Computed values

HfZrSiGeO₈ (I4̄m2), neutral vacant O site (next to 1 Ge), 36-atom cell, from the pure elements; PBEsol; energy of formation: 3.77 eV
In₂AlP₂As (P3m1), neutral vacant In site (next to 1 As and 3 P), 24-atom cell, from the pure elements; PBE (remark: doubtful); energy of formation: 3.61 eV
Sn₄GeSeTe₄ (Cm), neutral Se on the Sn site (site 4 of 4), 30-atom cell, from the pure elements; PBEsol; energy of formation: 1.34 eV
Bi2Sb2STe5 (P1), neutral Te vacancy (site 5 of 5), 30-atom cell, from the pure elements; PBE (remark: doubtful: it includes the strain energy of another functional's geometry); energy of formation: 0.88 eV